DFT (r2SCAN) run on Sr2ZnTiS5 (Cmc21) finished: electrons per atom (filled shells, Zn 3d) = 10, band centre from the valence band top (filled shells, Zn 3d) = -6.14 eV, electrons per atom (filled shells, Ti 3d) = 2.5, electrons per atom (filled shells, S 3p) = 5.1, band centre from the valence band top (filled shells, S 3p) = -2.20 eV
DFT (r2SCAN) run on BiMgO₃ (Pnma) finished: reflectance (450 nm) = 22 %, reflectance (550 nm) = 23 %, reflectance (633 nm) = 21 %, reflectance (650 nm) = 20 %
DFT (r2SCAN) run on Ca₂PdZn (P2₁/m) finished: states at the Fermi level per eV per atom of its element (Ca 3d) = 0.52, states at the Fermi level per eV per atom of its element (Pd 4d) = 0.12, states at the Fermi level per eV per atom of its element (Zn 3d) = 0.006
r²SCAN+U run on Rb₃PuCl₆ (P2₁/c) finished: net moment = 0.5 μB per atom